DFT results

When the (010) surface of Zr2TiRuN4 (space group No. 11) (6.4 Å thick film) is calculated with DFT-PBEsol, the density of states within about 0.2 eV of the Fermi level is 0.356 states/eV per atom.
When a neutral gallium-site vacancy in ordered In0.5Ga0.25Al0.25N (space group No. 111) (32-atom supercell, referenced to the pure elements) is calculated with DFT-HSE06, the formation energy is 7.61 eV.
When a (100) slab of manganese aluminum (MnAl) (around 8 Å in thickness, indices relative to the ordered structure's axes, outermost Al exchanged for In) is calculated with DFT-PBEsol, the net magnetic moment is 1.10 μB per atom.
When Sc2Mn2CoAl (space group No. 12) is calculated with DFT-PBEsol, the density is 5.575 g/cm³, the mean distance to the nearest neighbour is 2.538 Å, the lattice constant a is 8.797 Å, the lattice constant b is 4.694 Å, the lattice constant c is 4.996 Å and the β of the conventional cell is 124.4 °.
We ran AM05 on Mg6SeS5 (space group No. 6) and found that its mean electron effective mass is 0.25 electron masses.
We ran MACE-MPA-0 (machine-learned potential) on Mn3SiC (space group No. 140) and found that its volume is 10.4 Å³ per atom.
We ran EV93 on a (100) slab of gadolinium vanadate (GdVO4) (approx. thickness 7 Å, Se instead of the outermost O) and found that its net magnetic moment is 1.17 μB per atom.
We ran DFT-r2SCAN on CaCo2SiP (space group No. 107) and found that its density of states within about 0.4 eV of the Fermi level is 0.559 states/eV per atom.
We ran DFT (LDA) on the (11-20) surface of Cd3Hg2STe4 (space group R3m) (4.5 Å film) and found that its ionization potential is 5.53 eV.
When the (11-20) surface of ordered Mg0.25Zn0.75Rh (space group No. 166) (10.6 Å thick film) is calculated with DFT-PBEsol, the density of states within about 0.2 eV of the Fermi level is 0.952 states/eV per atom.
We ran DFT-PBEsol on In5GaAs2Sb4 (space group No. 6) and found that its lattice constant a is 7.063 Å, its lattice constant b is 4.071 Å and its lattice constant c is 10.43 Å.
We ran vdW-DF-C09 on La10In3Sb3 (space group P-62m) and found that its density of states within about 0.4 eV of the Fermi level is 1.201 states/eV per atom.
When a neutral silicon-site vacancy in BaGa2Si2 (space group No. 63) (30-atom simulation cell) is calculated with DFT-HSE06, the density of states within about 0.4 eV of the Fermi level is 0.216 states/eV per atom.
We ran DFT-r2SCAN on Sc6Se2TeS3 (space group No. 5) and found that its density is 4.512 g/cm³, its mean distance to the nearest neighbour is 2.587 Å, its lattice constant a is 6.600 Å, its lattice constant b is 11.57 Å, its lattice constant c is 6.657 Å and its β of the conventional cell is 109.4 °.
We ran DFT-PBEsol on the (10-10) surface of Co4Pd (space group No. 164) (8.8 Å thick film) and found that its mean distance to the nearest neighbour is 2.419 Å, its distance between the film's outermost nuclei is 7.653 Å and its shortest distance between two atoms is 2.360 Å.
In experiments on BaO (rocksalt, Fm-3m), the band gap is 4.0 eV. When barium monoxide (BaO) (space group No. 194) is calculated with vdW-DF2, the calculated band gap is 1.98 eV.